DFT results

PBEsol on r2SCAN+rVV10 geometries predicts that the La-for-Hf substitution at a (011)-plane 90° domain wall with head-to-tail polarization in the Pca2_1 phase of Hf0.5Zr0.5O2 (a twin that exchanges b and c, by the operation (a,c,b), cations ordered in planes that alternate along a, charge -1, defect at (0, 0, 0) of the non-polar parent's cell, one defect per 75 Å² of wall, wall moving with oxygen staying in its cation tetrahedron) (remark: not checked against measurements; the periodic cell distorts the wall's potential step; the wall slides freely from some places; uncorrected for its images' field, which can attract the wall) has a largest overall uphill energy for the domain wall to get past the defect, easier of the two directions of 0.277 eV and an overall energy barrier for the domain wall to pass the defect, harder direction of 0.445 eV.

LDA on r2SCAN+rVV10 geometries predicts that an O-site vacancy at the (100)-plane 180° domain wall in Pca2₁ orthorhombic HfO2 (with the tetragonal pattern reversed and the polar layers in register, charge 0, defect at (0.25, 0.75, 0.25) of the non-polar parent's cell, 3-fold O site, one defect per 51 Å² of wall, wall moving with oxygen crossing the cation plane) (remark: not checked against measurements; the wall slides freely from some places) has a largest overall uphill energy for the domain wall to get past the defect, easier of the two directions of 0.454 eV and an overall energy barrier for the domain wall to pass the defect, harder direction of 0.478 eV.

r2SCAN on r2SCAN+rVV10 geometries predicts that Al substituting for Hf at the 180° domain wall on (010) in ferroelectric orthorhombic (Pca2_1) Hf0.5Zr0.5O2 (tetragonal pattern preserved, polar layers aligned, layered cation ordering alternating along c, charge state -1, defect at (0, 0, 0) in the nonpolar parent cell, one defect per 53 Å² of wall area, wall motion with O remaining inside its cation tetrahedron) (remark: not checked against measurements; the wall slides freely from some places; uncorrected for its images' field, which can attract the wall) has a largest overall uphill energy for the domain wall to get past the defect, easier of the two directions of 0.515 eV and an overall energy barrier for the domain wall to pass the defect, harder direction of 0.515 eV.

PBEsol on r2SCAN+rVV10 geometries gives yttrium substituted for hafnium and complexed with one oxygen vacancy at the head-to-tail 90° (011) domain boundary in orthorhombic HfO2 (space group Pca21) (a twin that exchanges b and c, by the operation (a,c,b), charge +1, defect at (0.5, 0, 0.5) and (0.25, -0.25, 0.75) of the non-polar parent's cell, 3-fold O site, one defect per 74 Å² of wall, wall moving with oxygen staying in its cation tetrahedron) (remark: not checked against measurements; the periodic cell distorts the wall's potential step; the wall slides freely from some places; only estimated from the clean wall's barrier; uncorrected for its images' field, which can attract the wall) a largest overall uphill energy for the domain wall to get past the defect, easier of the two directions of 0.960 eV and an overall energy barrier for the domain wall to pass the defect, harder direction of 1.057 eV.